Calculations on a neutral missing Ta atom (V_Ta) in Ta4CoSi (P4/mcc) (24-atom cell, from the pure elements) with LDA (remark: doubtful: it includes the strain energy of another functional's geometry) yield a formation enthalpy of 4.3 eV. Calculations on a neutral missing Ge atom (V_Ge) (site 1 of 2) in ScGe2TaO8 (I-4m2) (24-atom cell, from the pure elements) with r²SCAN yield a formation enthalpy of 11.2 eV. Calculations on a neutral missing S atom (V_S) (site 5 of 5) in CdZn5S5Se (Cm) (36-atom cell, from the pure elements) with WC (remark: doubtful: it includes the strain energy of another functional's geometry) yield a formation enthalpy of 3.7 eV. With LDA, we obtain for a neutral missing O atom (V_O) in Al4CN2O (I-42m) (40-atom cell, from the pure elements) (remark: doubtful: it includes the strain energy of another functional's geometry) a formation enthalpy of 6.9 eV. Calculations on a neutral N interstitial (N_i) in Fe6Al2B (P-62m) (27-atom cell, from the pure elements) with PBEsol yield a formation enthalpy of 0.0 eV. Calculations on neutral Ni on the Ga site (Ni_Ga) (site 3 of 3) in Ca2Ni3CuGa4 (P-4m2) (30-atom cell, from the pure elements) with HSE06 (remark: doubtful: it includes the strain energy of another functional's geometry) yield a formation enthalpy of 1.3 eV. With HSE06, we obtain for a neutral missing Os atom (V_Os) in RuOsSe4 (P2/m) (24-atom cell, from the pure elements) (remark: doubtful: it includes the strain energy of another functional's geometry) a formation enthalpy of 2.4 eV. Calculations on neutral Ta on the Al site (Ta_Al) in Ta4Al3 (P6/mmm) (28-atom cell, Al-rich) with HSE06 (remark: doubtful: it includes the strain energy of another functional's geometry) yield a formation enthalpy of 1.0 eV. With PBEsol, we obtain for a neutral N vacancy (next to 3 Mo and 3 W) in TaW4MoN6 (P-6m2) (48-atom cell, from the pure elements) a formation enthalpy of 0.4 eV. With r²SCAN, we obtain for a neutral Mn interstitial in CsMnCrF6 (P312) (27-atom cell, from the pure elements) (remark: doubtful) a formation enthalpy of 1.6 eV. Calculations on a neutral missing Sn atom (V_Sn) (site 7 of 7) in Sn7Ge9 (P3m1) (48-atom cell, Ge-rich) with LDA (remark: doubtful: it includes the strain energy of another functional's geometry) yield a formation enthalpy of 2.5 eV. Calculations on a neutral Cu interstitial (Cu_i) in TaWSSe3 (P-3m1) (36-atom cell, from the pure elements) with MS-PBEl (remark: doubtful: it includes the strain energy of another functional's geometry) yield a formation enthalpy of 1.0 eV. With r²SCAN, we obtain for a neutral N interstitial (N_i) in Ba6Sr2Pd (Fm-3m) (36-atom cell, from the pure elements) (remark: doubtful: the cells may be in different spin or electronic states, so their differences needn't come from the stated change) a formation enthalpy of -1.7 eV. Calculations on a neutral Ga vacancy in Mn2Ga2S5 (P-3m1) (36-atom cell, from the pure elements) with rVV10 (remark: not the ground state) yield a formation enthalpy of 1.4 eV. Calculations on a neutral B interstitial in Pd3AuP8 (R-3) (24-atom cell, from the pure elements) with PBEsol yield a formation enthalpy of 2.3 eV. Calculations on a neutral missing S atom (V_S) in InGaS2 (I4/mcm) (32-atom cell, from the pure elements) with PET-OMat-S (machine-learned potential) yield a formation enthalpy of 2.2 eV. With PET-OMat-S+D3(BJ) (machine-learned potential), we obtain for a neutral Cu-on-S antisite (next to 2 Cu, 1 Ga and 1 Mn) in CuMnGaS3 (P1) (36-atom cell, from the pure elements) a formation enthalpy of 3.8 eV. With N12, we obtain for a neutral Fr vacancy in FrCuCl3 (C2/c) (30-atom cell, from the pure elements) (remark: doubtful) a formation enthalpy of 4.3 eV. Calculations on neutral Sc on the Rh site (Sc_Rh) in ScRhZn4 (F-43m) (24-atom cell, from the pure elements) with r2SCAN+D3(BJ)-ATM yield a formation enthalpy of 2.0 eV. With HSE06, we obtain for a neutral Ti-on-Mo antisite (next to 1 Se and 5 Te) in TiMo3Se3Te5 (P1) (24-atom cell, from the pure elements) (remark: doubtful: it includes the strain energy of another functional's geometry) a formation enthalpy of -0.5 eV. With WC, we obtain for a neutral missing Ca atom (V_Ca) in CaMgF4 (C2/c) (24-atom cell, from the pure elements) (remark: doubtful: it includes the strain energy of another functional's geometry) a formation enthalpy of 14.2 eV. Calculations on a neutral Ca vacancy in BaCaCu2Si2 (P-3m1) (24-atom cell, from the pure elements) with PET-OMat-S (machine-learned potential) yield a formation enthalpy of 3.6 eV. With PBEsol, we obtain for a neutral missing Ir atom (V_Ir) in Nb8Ir (Fmmm) (36-atom cell, Nb-rich) a formation enthalpy of 3.2 eV. With rev-vdW-DF2, we obtain for a neutral Te vacancy in Hf3S4Te2 (P-3m1) (36-atom cell, from the pure elements) (remark: doubtful: it includes the strain energy of another functional's geometry) a formation enthalpy of 3.1 eV. With PBEsol, we obtain for a neutral N interstitial (N_i) in Ca2PtAu (Fm-3m) (32-atom cell, from the pure elements) (remark: doubtful) a formation enthalpy of 0.0 eV. Calculations on a neutral He interstitial (He_i) in Ba2Ti2O5 (P4/mmm) (36-atom cell, from the pure elements) with r²SCAN yield a formation enthalpy of 1.1 eV. Calculations on a neutral missing Zn atom (V_Zn) in HgZn2Te3 (Cm) (30-atom cell, from the pure elements) with r²SCAN (remark: doubtful) yield a formation enthalpy of 2.3 eV. With HSE06, we obtain for a neutral Al vacancy (site 1 of 3) in Ga2Al3P4As (Imm2) (30-atom cell, from the pure elements) (remark: doubtful: it includes the strain energy of another functional's geometry) a formation enthalpy of 5.6 eV. Calculations on neutral Ba on the La site (Ba_La) in Ba4Mg5La (P4/mmm) (40-atom cell, from the pure elements) with PET-OMat-S (machine-learned potential) yield a formation enthalpy of 0.2 eV. With r2SCAN+rVV10, we obtain for neutral Co on the Li site (Co_Li) in Na2LiCoH6 (P-3m1) (60-atom cell, from the pure elements) a formation enthalpy of 1.6 eV. With MACE-MPA-0 (machine-learned potential), we obtain for a neutral Pt vacancy (site 2 of 3) in Ca2Pt4ZnSn3 (P-4m2) (30-atom cell, from the pure elements) a formation enthalpy of 0.8 eV. Calculations on a neutral Rh-on-Nb antisite in NbRh2Pt (P4/mmm) (32-atom cell, from the pure elements) with HSE06 (remark: doubtful: it includes the strain energy of another functional's geometry) yield a formation enthalpy of 3.3 eV.